First-principles data

## an O vacancy near the interface of amorphous SiO2 on amorphous InGaZnO4 (model 2), 0.5 Å into the amorphous SiO2 from interface 2, at a site bonded to 1 Si + 2 Zn
HSE06 results
remark: one site in one model; includes a wider rearrangement of the stack; not converged with the cell's size; this method missed its lab check
(+2/0) charge transition level above the VBM of amorphous InGaZnO₄: 2.60 eV
depth of the (+2/0) defect level below the conduction band edge of amorphous InGaZnO₄: 0.02 eV
(+2/0) charge transition level above the VBM of amorphous SiO₂: 3.36 eV
depth of the (+2/0) defect level below the conduction band edge of amorphous SiO₂: 4.12 eV

## H interstitial near the amorphous Al₂O₃/amorphous InGaZnO₄ interface, z = 5.2 Å into a-Al₂O₃ (z = 0 at interface 2), nearest bonded atoms 1 O at q = +1 and 3 Al at q = -1
TASK results
remark: one site in one model; a metastable level in HSE06; its depth differs with its charge; the same calculation in HSE06 missed its lab check
(0/-1) charge transition level above the VBM of amorphous InGaZnO₄: 1.24 eV